* YSc2InN4 in I-4m2, +2.25% biaxial strain in the (001) plane, other dimensions held: SevenNet-l3i5 (machine-learned potential) strain energy 14.86 meV/atom, mean biaxial stress (tension positive) 7.776 GPa
* CdHgSeTe in R3m, +1% biaxial strain in the (0001) plane: Stillinger-Weber (force field) strain energy 1.601 meV/atom, mean biaxial stress (tension positive) 0.827 GPa
* orthorhombic CoAgCu$_2$ in Pmm2, No. 25, under uniaxial strain of +1.6% in the [001] direction, other dimensions fixed: EAM (force field) strain energy 1.659 meV/atom, uniaxial stress (+ tensile, − compressive) 2.457 GPa
* orthorhombic HfZr$_3$O$_8$ in Amm2, No. 38, biaxially strained by +1.5% in the (010) plane: GGA-PBEsol strain energy 4.034 meV/atom, mean biaxial stress (tension positive) 4.112 GPa
* YScSi2O7 in C2, +3% biaxial strain in the (010) plane: GGA-PBEsol (remark: doubtful) strain energy 17.39 meV/atom
* CdZnSeTe in R3m, +1% uniaxial strain along [1-100]: GGA-PBEsol strain energy 0.413 meV/atom, uniaxial stress (+ tensile, − compressive) 0.557 GPa
* monoclinic SiGe$_5$N$_8$ in Pm, No. 6, biaxially strained by -3% in the (001) plane: GGA-PBEsol strain energy 26.17 meV/atom, mean biaxial stress (tension positive) -11.79 GPa
* cubic WO$_3$, +2.4% [111] uniaxial strain: MACE-MPA-0 (machine-learned potential) strain energy 4.353 meV/atom, uniaxial stress (+ tensile, − compressive) 4.088 GPa
* wurtzite InN in P63mc, -4.5% biaxial strain in the (10-10) plane: r²SCAN strain energy 45.92 meV/atom, mean biaxial stress (tension positive) -10.27 GPa
* monoclinic MgZnO$_2$ in C2/m, No. 12, under uniaxial strain of -3.6% in the [100] direction, other dimensions fixed: MACE-MPA-0 (machine-learned potential) strain energy 12.42 meV/atom, uniaxial stress (+ tensile, − compressive) -11.30 GPa
* tetragonal TiW$_4$Ru$_5$ in P4/mmm, No. 123, biaxially strained by +2.4% in the (001) plane: PET-MAD-S 1.6 (machine-learned potential) strain energy 22.90 meV/atom, mean biaxial stress (tension positive) 9.863 GPa
* MnP-type NiGe, biaxially strained by -1% in the (001) plane: SevenNet-0 (machine-learned potential) strain energy 1.074 meV/atom, mean biaxial stress (tension positive) -1.240 GPa
* orthorhombic Y$_3$Sc$_4$GaN$_8$ in Pmmm, No. 47, -2% [100] uniaxial strain: GGA-PBEsol strain energy 5.209 meV/atom, uniaxial stress (+ tensile, − compressive) -6.893 GPa
* monoclinic NbTi$_3$O$_8$ in C2/m, No. 12, under uniaxial strain of +2.4% in the [100] direction, other dimensions fixed: MACE-MPA-0 (machine-learned potential) strain energy 4.340 meV/atom, uniaxial stress (+ tensile, − compressive) 5.081 GPa
* monoclinic TaNb$_3$P$_4$ in C2, No. 5, +0.75% [100] uniaxial strain: WC strain energy 1.006 meV/atom, uniaxial stress (+ tensile, − compressive) 2.829 GPa
* ordered In0.2Ga0.2Al0.6N in R3m, No. 160, +1% biaxial strain in the (0001) plane: MACE-MPA-0 (machine-learned potential) strain energy 2.884 meV/atom, mean biaxial stress (tension positive) 3.877 GPa
* pyrochlore In$_2$Ge$_2$O$_7$, biaxially strained by +2% in the (001) plane: r²SCAN strain energy 11.03 meV/atom, mean biaxial stress (tension positive) 8.617 GPa
* LaH3 in Fm-3m, -0.5% uniaxial strain along [110]: revPBE strain energy 0.043 meV/atom, uniaxial stress (+ tensile, − compressive) -0.272 GPa
* CdZnF4 in Cmmm, -1% uniaxial strain along [100]: PET-OMAD-S+D3(BJ) (machine-learned potential) strain energy 0.442 meV/atom, uniaxial stress (+ tensile, − compressive) -1.067 GPa
* trigonal Ge$_5$Si$_3$ in P3m1, No. 156, +3% biaxial (0001) strain at constant perpendicular cell length: PET-OMat-S (machine-learned potential) strain energy 20.78 meV/atom, mean biaxial stress (tension positive) 4.593 GPa
* Cd$_2$PCl, sheet, uniaxial strain of +1.6% in the sheet plane, transverse to the shortest primitive vector: GGA-PBE strain energy 0.633 meV/atom, uniaxial membrane stress (negative in compression) 0.403 N/m
* 8H-ZnS in P63mc, -1.5% biaxial strain in the (0001) plane: GGA-PBEsol strain energy 4.692 meV/atom, mean biaxial stress (tension positive) -2.479 GPa
* orthorhombic Ti$_4$CN$_3$ in Pmmm, No. 47, +4.5% biaxial (001) strain at constant perpendicular cell length: GFN1-xTB (tight binding) strain energy 62.95 meV/atom, mean biaxial stress (tension positive) 20.56 GPa
* TaNbC in P3m1, +4.5% biaxial strain in the (10-10) plane, other dimensions held: r²SCAN strain energy 92.46 meV/atom, mean biaxial stress (tension positive) 21.34 GPa
* monoclinic Sn$_3$PbGe$_4$Si$_4$ in Cm, No. 8, +0.5% [010] uniaxial strain: GFN1-xTB (tight binding) strain energy 0.168 meV/atom, uniaxial stress (+ tensile, − compressive) 0.336 GPa
* trigonal In$_3$GaN$_3$As in P3m1, No. 156, biaxially strained by +2% in the (11$\bar{2}$0) plane: GGA-PBEsol strain energy 5.515 meV/atom, mean biaxial stress (tension positive) 3.112 GPa
* rhombohedral MgGeN$_2$ in R3m, No. 160, +2% biaxial (0001) strain at constant perpendicular cell length: LAK strain energy 10.66 meV/atom, mean biaxial stress (tension positive) 6.771 GPa
* cubic Ru$_3$HgC in Pm$\bar{3}$m, No. 221, under uniaxial strain of -3% in the [110] direction, other dimensions fixed: PET-OMat-S (machine-learned potential) strain energy 15.81 meV/atom, uniaxial stress (+ tensile, − compressive) -12.80 GPa
* GaAlAsSb in R3m, -2% biaxial strain in the (0001) plane: PET-MAD-S 1.6+D3(BJ) (machine-learned potential) strain energy 8.930 meV/atom, mean biaxial stress (tension positive) -2.888 GPa
* Mo$_2$SSe$_3$, sheet, uniaxially strained by +3% along a shortest lattice vector, transverse dimensions unchanged: GGA-PBE strain energy 9.248 meV/atom, uniaxial membrane stress (negative in compression) 3.022 N/m
* monoclinic Ta$_5$NbN$_6$ in Cm, No. 8, -3% [010] uniaxial strain: GGA-PBE strain energy 19.80 meV/atom, uniaxial stress (+ tensile, − compressive) -18.52 GPa
* Ga2NP in P-4m2, -1.2% uniaxial strain along [100]: PET-MAD-S 1.6 (machine-learned potential) strain energy 1.400 meV/atom, uniaxial stress (+ tensile, − compressive) -2.294 GPa